Computed values

crystal & space group & system & functional & remark & result \\
\hline
A-lanthanum(III) oxide & - & N-Si pair (NO–SiLa), charge 0, at a 4-fold site of O, C1 but nearly Cs symmetry, local vibrational mode: the 5th highest of 5 & r2SCAN & its lab check passed, but had no case like this; may lie within the host's longitudinal optical band & harmonic wavenumber 559 cm-1 \\
a-In–Ga–Zn–O with cation ratio In:Ga:Zn = 3:2:1 & - & O atom (bonded to 3 In and 1 Zn; 3.96 Å from the defect) at interstitial H (charge +1; as a hydroxyl; nearest metals Ga at 2.3 Å, Zn at 2.5 Å, Ga at 2.7 Å, In at 2.7 Å and Ga at 3.0 Å) & r2SCAN & not checked against measurements; a learned potential made the glass; without the cell's charged background, about 0.2 eV higher per unit of positive charge; with the core hole its sign may differ & initial-state O 1s binding-energy shift (relative to its element's mean in the defect-free film) -0.08 eV; initial-state O 1s binding-energy shift (relative to the same atom without the defect) 0.11 eV \\
pristine Ir(111) & - & ordered monolayer of the amine C12H27N (R-NH2 → RNH2*, R = dodecyl), Γ = 3.93 molecules nm⁻², 1/cell & rev-vdW-DF2 & this kind of calculation missed its lab check & monolayer thickness (from the uncoated surface's top atom to the molecules', not counting H) 12.4 Å \\
decomposition of chemisorbed or physisorbed NH$_{2}$ to surface-bound NH and H on Si/Ti-terminated Ti$_{5}$Si$_{3}$(0001) & - & - & harmonic transition-state theory on rev-vdW-DF2 & this method missed its lab check on barriers; the program warned about an electronic state & log10 of the forward rate constant in s⁻¹ (200 °C) 9.9; log10 of the forward rate constant in s⁻¹ (300 °C) 10.4; log10 of the forward rate constant in s⁻¹ (400 °C) 10.8; log10 of the backward rate constant in s⁻¹ (300 °C, per site at unit coverages) -6.2 \\
net deposition reaction ZrBr$_{4}$ (g) + 4 SiH$_{3}$CH$_{3}$ (g) -> ZrSi$_{2}$ (s) + 2 SiBr$_{2}$ (g) + 4 H$_{2}$ (g) + 4 CH$_{4}$ (g) & - & - & rev-vdW-DF2 & this method missed its lab check, putting depositions too far uphill & electronic reaction energy 1.68 eV; reaction free energy with each gas at 1 bar (200 °C) -0.97 eV; reaction free energy with each gas at 1 bar (300 °C) -1.51 eV; reaction free energy with each gas at 1 bar (400 °C) -2.06 eV \\
rutile stannic oxide & - & Cr at the Sn position (CrSn), charge +2, spin 1, about C2v symmetry, nucleus: O with 1 Cr at 1.88 Å and 2 Sn at 2.13 to 2.16 Å, 1.88 Å from the atom with the most spin, mean of 4 alike & HSE06 & - & isotropic ¹⁷O hyperfine coupling a 1.83 MHz; axial ¹⁷O hyperfine coupling b (A∥ = a + 2b) -2.24 MHz; net spin on the atom (in its Voronoi cell) -0.019 electrons; net s spin on the atom (in its PAW sphere) -0.001 electrons; net p spin on the atom (in its PAW sphere) -0.025 electrons \\
Ni deposited on Ni(111) by thermal ALD, precursor Ni(Me-amd)2, first co-reactant CH$_{3}$CH$_{2}$I, second co-reactant H$_{2}$ & - & doses: 10 Pa for 2 s then 100 Pa for 10 s then 100 Pa for 10 s, with 5 s purges, Me-amd: N,N'-dimethylacetamidinate & a mean-field microkinetic model on rev-vdW-DF2 (worse than guessing on published processes) & this model missed its lab check; the model has no sink for the precursor's carbon, so any that stays limits growth; the precursor may go on decomposing, so the real window may end far lower; the film may be impure; by-products leave only because the model's crowding weakens their binding & lowest temperature of the ALD window (scanned from 50 to 400 °C) 275 °C \\
3C-silicon carbide & F$\bar{4}$3m & Mn at the Si position (MnSi), total magnetic moment 3 μB for q = 0 and 4 μB for q = -1 & r²SCAN + one-dimensional multiphonon theory with HSE06 coupling & from an extrapolated curve; other routes probably dominate; such values missed their lab check badly, and real capture can be far faster & direct multiphonon capture cross-section at 300 K (hole capture at charge -1) 1.5e-20 cm² \\
amorphous oxide of Ga and Zn in the atomic ratio 1:1 & - & O atom (bonded to 2 Ga and 2 Zn at 1.88 to 2.16 Å), pristine, quenched model 3 & HSE06 on r²SCAN geometries & such values missed their lab check; a learned potential made the glass & quadrupole coupling C_Q of ¹⁷O 2.12 MHz \\
Ruddlesden-Popper Sr5Ti4O13 with 1 La for Sr and 1 Sc for Ti in 2 formula units & - & lowest arrangement found, stress-free, space group P1, the ideal Ruddlesden-Popper cell's axes a ≤ b & r²SCAN+rVV10 & this method missed its lab check; the cell is polar, so this may be a frozen ferroelectric's response & soft-mode frequency along a 32 cm-1; soft-mode frequency along b 41 cm-1; soft-mode frequency along c 184 cm-1; soft-mode share of the ionic permittivity along a 0.48; soft-mode share of the ionic permittivity along b 0.11; soft-mode share of the ionic permittivity along c 0.21 \\
LiNbO3-type lithium tantalate & - & Pt at an interstitial site ($\mathrm{Pt_{i}}$), chemical potentials referenced to the elemental phases & HSE06 & a lower state may be missing; the guest may have taken a host atom's site; a hybrid suits this metal reservoir poorly; not checked against measurements & formation energy with Fermi level in mid gap 2.50 eV; most stable charge with Fermi level in mid gap 4 e; formation energy with Fermi level at valence band top (charge +5) -8.85 eV; formation energy with Fermi level at valence band top (charge +4) -8.35 eV; formation energy with Fermi level at valence band top (charge +2) -1.99 eV \\
amorphous Ni$_{55}$W$_{45}$ with one Ni atom replaced by Be & - & avg. over sites & r2SCAN & not checked against measurements; a learned potential made the glass; only 2 sites gave a value; sites were chosen for an easy hop of the host's atom & binding energy to a neighbouring Ni vacancy (positive if they attract) -0.06 eV; barrier to hop into a neighbouring Ni vacancy 1.07 eV \\
RuTi & Pm-3m & Fe migration by the vacancy mechanism, on Ru's site, paired with a vacancy of Ru, rich limits set by the pure elements or spontaneous vacancies, ignoring other compounds & PBEsol on r²SCAN geometries & the same calculation in r2SCAN missed its lab check; an upper bound; diffusion in real samples may be far faster & activation energy of diffusion with equilibrium vacancies (Ru-rich) 6.86 eV; activation energy of diffusion with equilibrium vacancies (Ti-rich) 5.35 eV \\
the sublimation Mg2(C8H17N2)4(s) → Mg2(C8H17N2)4(g) (C8H17N2 has SMILES CC[N-]C(C)=NC(C)(C)C) & - & molecular crystal, space group P21/c, 4 formula units per primitive cell, an ordered model of a disordered crystal & r²SCAN+rVV10//rev-vdW-DF2 & the same calculation in rev-vdW-DF2 missed its lab check on differences between like compounds & static sublimation energy (no vibrations) 179.9 kJ/mol; sublimation enthalpy at 298 K (estimated as the static energy minus 2RT) 175.0 kJ/mol \\
gas-phase protolysis SiCl(CH$_{3}$)$_{2}$(N(CH$_{3}$)$_{2}$) + HCl → SiCl$_{2}$(CH$_{3}$)(N(CH$_{3}$)$_{2}$) + CH$_{4}$ & - & - & ωB97M-V//ωB97X-D3(BJ) & this method missed its lab check on activation energies & activation enthalpy at 298 K (from separated reactants, singlet path) 150.9 kJ/mol \\
amorphous oxide of In and Zn in the atomic ratio 2:1 & - & In atom (neighbours O at 2.08, 2.12, 2.13, 2.19 and 2.28 Å; nearest metal In at 3.29 Å; 4.27 Å from the defect) at an O vacancy with one H 2.6 Å away (charge 0; as H on metal; the missing O was bonded to 3 In and 1 Zn; the metals nearest to the vacant site are In at 1.8 Å, Zn at 1.9 Å, In at 2.2 Å, In at 2.7 Å and In at 3.4 Å) & r2SCAN & not checked against measurements; a learned potential made the glass; the structure isn't a minimum in HSE06; it may ionize in a larger cell; this method's Ga and In couplings were 30 to 70% too small in two measured radicals; the isotropic part lacks core polarization; this form is never the stable one in HSE06 & isotropic ¹¹⁵In hyperfine coupling 108 MHz; principal ¹¹⁵In hyperfine value (smallest in size) 106 MHz; principal ¹¹⁵In hyperfine value (middle in size) 107 MHz; principal ¹¹⁵In hyperfine value (largest in size) 111 MHz \\
a-In–Ga–Zn–O with cation ratio In:Ga:Zn = 1:1:4 & - & O atom (bonded to 1 In, 1 Ga and 1 Zn; 3.22 Å from the defect) at an O vacancy holding one H (charge +1; as H on metal; the missing O was bonded to 1 In and 3 Zn; nearest metals Zn at 1.8 Å, Zn at 1.8 Å, Zn at 2.0 Å, In at 2.4 Å and Ga at 3.6 Å) & LAK on r²SCAN geometries & such values missed their lab check; a learned potential made the glass & quadrupole coupling C_Q of ¹⁷O 3.35 MHz \\
MgZn3Se4 & P-43m & Na on Zn's site, an ordered alloy & HSE06 & a lower state may be missing; a further charge may be stable; not checked against measurements & lowest stable charge -1 e \\
beta-silicon nitride & P6$_{3}$/m & Pd at the Si position (PdSi), charge 0, spin 1, about C1 symmetry, nucleus: N with 2 Si at 1.72 to 1.73 Å and 1 Pd at 1.98 Å, 1.98 Å from the atom with the most spin & DD-PBE0 on HSE06 geometries & the ground state is unsure & isotropic ¹⁴N hyperfine coupling a 7.14 MHz; axial ¹⁴N hyperfine coupling b (A∥ = a + 2b) 3.32 MHz; net spin on the atom (in its Voronoi cell) 0.134 electrons \\
monoclinic ZrO2 & P21/c & Pb on Zr's site, charge +1, spin 1/2, about C1 symmetry, nucleus: O with 2 Zr at 2.08 to 2.13 Å, 1 O at 2.31 Å and 1 Pb at 2.49 Å, with the most spin & HSE06 & - & principal ¹⁷O hyperfine value (smallest in size) 34.8 MHz; principal ¹⁷O hyperfine value (middle in size) 36.4 MHz; principal ¹⁷O hyperfine value (largest in size) -224 MHz; core-polarization part of the isotropic ¹⁷O hyperfine coupling 74.5 MHz \\
TS of the protolysis TaCl$_{5}$(g) + CH$_{3}$SH(g) → Ta(CH$_{3}$S)Cl$_{4}$(g) + HCl(g) & - & singlet PES & ωB97X-D3(BJ) & - & magnitude of the imaginary frequency 302 cm-1; total Hirshfeld charge on the first reactant's atoms -0.04 e \\
a-In–Ga–Zn–O with cation ratio In:Ga:Zn = 1:4:1 & - & In atom (bonded to 6 O; 3.26 Å from the defect) at interstitial H (charge -1; as H on metal; nearest metals Zn at 1.7 Å, Zn at 1.7 Å, Ga at 2.6 Å, Ga at 3.1 Å and In at 3.3 Å) & LAK on r²SCAN geometries & such values missed their lab check, which had only other elements; a learned potential made the glass; usually not the lowest form at this charge & quadrupole coupling C_Q of ¹¹⁵In -134 MHz \\
Ia-3 phase of In$_{2}$O$_{3}$ with iodine incorporated at 1.04% of its oxygen sites (4.8×10²⁰ dopants per cm³) & - & non-SOC calculation, ordered array of neutral impurities, host at its undoped r2SCAN lattice constants & r2SCAN & not checked against measurements & calculated mean energy of the second-lowest impurity band in the gap (above the valence band edge) 0.47 eV; calculated bottom of the second-lowest impurity band in the gap (above the valence band edge) 0.46 eV; calculated top of the second-lowest impurity band in the gap (above the valence band edge) 0.48 eV; filling of the second-lowest impurity band in the gap 100 %; share on I of the second-lowest impurity band in the gap 22 %; share on I's neighbors of the second-lowest impurity band in the gap 4 % \\
hydroxylated α-cristobalite SiO$_{2}$(101) (single silanols, 4.9 OH/nm²) & - & reaction O-H* + Si(OMe)4 → O-Si(OMe)3* + MeOH (first ligand exchange), computational cell spanning 1.63 nm^2 & HSE06-D3(BJ)//r²SCAN+rVV10 & not checked against measurements & adsorption energy before reaction (negative if bound) -1.14 eV; reaction energy (from the separated reactants to the separated products) -0.80 eV; reaction energy (from the separated reactants to the separated products, at the best site found) -0.97 eV; reaction energy (from the separated reactants to the adsorbed products, before desorption) -0.98 eV; desorption energy of the gaseous product 0.18 eV \\
gaseous niobium pentafluoride (NbF5) & - & Nb atom (bonded to 5 F), one molecule in free space & all-electron r²SCAN ΔSCF on r²SCAN+rVV10 geometries & its lab check passed, but lacked some of these elements; less sure for a transition metal in a compound & core-level Nb 3d5/2 binding-energy shift (relative to Nb bonded to 5 Cl in gaseous NbCl5) 2.28 eV \\
reaction in which peracetic acid oxidizes the Si–Ge bond of the SiGe model cluster SiF$_{3}$–Ge(SiH$_{3}$)$_{3}$ in water & - & 1 M etchant, +3 explicit H2O, multi-step oxidation & r²SCAN-D4/SMD//B3LYP-D4 & this method missed its lab check; the change with temperature is unreliable; ωB97M-V's barriers for Ge and SiGe are far above those from measured etch rates & log10 of the Eyring rate per bond in s⁻¹ (80 °C, 1 mol/L of etchant) 5.9 \\
excess nitrogen atom in a-W$_{4}$N & - & single cell, bottleneck of the minimum-barrier percolating pathway, d(W) = 1.91, 1.96, 2.03, 2.17 Å, no zero-point correction & PBEsol on rescaled r²SCAN geometries & not checked against measurements; the glass itself settled at a site, which makes this unsure; the glass itself settled at a saddle, which makes this unsure; exchange with the host's own atoms wasn't searched, and may be easier; for H in metallic glasses such barriers are mostly above the measured ones; a learned potential made the glass & activation energy of diffusion 2.27 eV \\
HfO2 & Pca21 & Mg on Hf's site next to interstitial H, charge -1, C1 symmetry, local vibrational mode: the highest of 2, mainly a stretch of O-H & r2SCAN & - & harmonic wavenumber 3646 cm-1; harmonic wavenumber (D in place of the defect's H) 2650 cm-1; harmonic wavenumber (¹⁸O in place of ¹⁶O at an O 0.97 Å from the defect's H) 3635 cm-1 \\
ML SnSe$_{2}$ atop polar ML CuBiP$_{2}$Se$_{6}$ & - & √3×√3/1×1 supercell, twist angle 30°, polar layer strained to match, its polarization pointing toward SnSe$_{2}$, which is on its Cu side & optB86b-vdW & not checked against measurements & conduction band edge of SnSe2 relative to the vacuum below the polar layer -5.440 eV \\
solid Cu(hfac)2(C4H4N2) (C4H4N2 has SMILES c1cncnc1) & - & molecules joined by long bonds, space group I41cd, 8 formula units per primitive cell & r²SCAN+rVV10//rev-vdW-DF2 & the same calculation in rev-vdW-DF2 missed its lab check on differences between like compounds & static sublimation energy (no vibrations) 166.8 kJ/mol; sublimation enthalpy at 298 K (estimated as the static energy minus 2RT) 161.8 kJ/mol \\
wurtzite-structure ZnO containing 4.17 at.% lithium and 4.17 at.% yttrium relative to total cations & - & σ = 0, Zn$_{44}$Li$_{2}$Y$_{2}$O$_{48}$ SQS (one configuration), homogeneous P reversal, wurtzite → h-BN-like → inverted wurtzite & LDA & the same calculation in r2SCAN+rVV10 missed its lab check; real films switch at far lower fields & intrinsic coercive field from the path's steepest slope (forward) 16.0 MV/cm; intrinsic coercive field from the path's steepest slope (backward) 16.2 MV/cm \\
ZnTe (space group F-43m) doped with I to 1.1×10²¹ cm⁻³ (6.25% substitution of Te) & - & periodic impurity array (q = 0), undoped r2SCAN+rVV10 latt. params., w/o SOC & HSE06 on r²SCAN geometries & not checked against measurements & energy of the conduction valley at L relative to the band edge (undoped host) 0.398 eV; change on doping in the energy of the conduction valley at L relative to the band edge 0.038 eV \\